DFT results

reaction 1/2 [IrCl3]2(g) + 1/2 SiH3N(CH3)2(g) → Ir(s) + 1/2 SiHCl3(g) + 1/2 CH3NCH2(g) + 3/2 HCl(g) by ωB97M-V with measured sublimation enthalpies (remark: this method missed its lab check) => reaction enthalpy at 298 K -3.01 eV
reaction Ru(C6H6)(tmm)(g) + 2 N2H4(g) → Ru(s) + C6H6(g) + 4 HCN(g) + 5 H2(g), tmm: trimethylenemethane by CCSD(T) with measured sublimation enthalpies => reaction enthalpy at 298 K 1.37 eV
reaction MoOCl4(g) + 5 BH3(g) → Mo(s) + 4 BH2Cl(g) + BH2OH(g) + 2 H2(g) by ωB97M-V with measured sublimation enthalpies (remark: this method missed its lab check) => reaction enthalpy at 298 K -6.19 eV
reaction Rh(CH2CHCH2)3(g) + 18 HCOOH(g) → Rh(s) + 27 CO(g) + 33/2 H2(g) + 9 H2O(g) by ωB97M(2) with measured sublimation enthalpies (remark: the same calculation in ωB97M-V missed its lab check) => reaction enthalpy at 298 K 15.32 eV
reaction 2 Ru(Me-amd)2(CO)2(g) + 3 SiH2I2(g) → Ru2Si3(s) + 4 CH3NCCH2(g) + 4 HCN(g) + 4 CO(g) + 9 H2(g) + 3 I2(g), Me-amd: N,N'-dimethylacetamidinate by ωB97M(2) with measured sublimation enthalpies and rev-vdW-DF2's formation energy of the solid (remark: the same calculation in ωB97M-V missed its lab check) => reaction enthalpy at 298 K 15.99 eV
reaction NiCp2(g) + 2/3 Si3H8(g) → NiSi2(s) + 2 CpH(g) + 5/3 H2(g) by CCSD(T) with measured sublimation enthalpies and rev-vdW-DF2's formation energy of the solid => reaction enthalpy at 298 K -1.91 eV
reaction of gaseous MoF6 with 7/2 SiH3N(CH3)2(g) to give solid MoSi2, 3/2 SiF4(g), 7/2 HN(CH3)2(g) and 7/2 H2(g) by CCSD(T) with measured sublimation enthalpies and rev-vdW-DF2's formation energy of the solid => reaction enthalpy at 298 K -10.05 eV
reaction Sc(N(CH3)2)3(g) + 3 [Al(CH3)2Cl]2(g) + 3 H2(g) → Al3Sc(s) + 3 Al(CH3)Cl2(g) + 3 HCN(g) + 12 CH4(g) by ωB97M-V with measured sublimation enthalpies and rev-vdW-DF2's formation energy of the solid (remark: this method missed its lab check) => reaction enthalpy at 298 K 1.22 eV
net ALD reaction TaI5(g) + 13/4 SiH4(g) → TaSi2(s) + 13/2 H2(g) + 5/4 SiI4(g) by ωB97M-V with measured sublimation enthalpies and rev-vdW-DF2's formation energy of the solid (remark: this method missed its lab check) => reaction enthalpy at 298 K -2.52 eV
reaction Ti(CH3)Cl3(g) + 5/2 [AlCl3]2(g) + 15/2 H2(g) → Al3Ti(s) + Al(CH3)Cl2(g) + AlCl(g) + 15 HCl(g) by ωB97M-V with measured sublimation enthalpies and rev-vdW-DF2's formation energy of the solid (remark: this method missed its lab check) => reaction enthalpy at 298 K 18.20 eV
reaction 2 NiCp2(g) + 2 SiHCl3(g) + 2 H2(g) → Ni2Si(s) + SiCl4(g) + 4 CpH(g) + 2 HCl(g) by ωB97M(2) with measured sublimation enthalpies and rev-vdW-DF2's formation energy of the solid (remark: the same calculation in ωB97M-V missed its lab check) => reaction enthalpy at 298 K 0.18 eV
reaction Pt(PF3)4(g) + 1/3 Si3H8(g) → PtSi(s) + 4 PF3(g) + 4/3 H2(g) by ωB97M(2) with measured sublimation enthalpies and rev-vdW-DF2's formation energy of the solid (remark: the same calculation in ωB97M-V missed its lab check) => reaction enthalpy at 298 K 0.31 eV